Calculated properties

Within HSE12s, AlGaSe$_{5}$ (I-4) (at 1.5 gigapascals) is found to have a theoretical electronic band gap of 2.37 eV. CaGa$_{2}$B$_{2}$O$_{7}$ (R32) was studied in DD-RSH-CAM, where its theoretical electronic band gap equals 8.48 eV.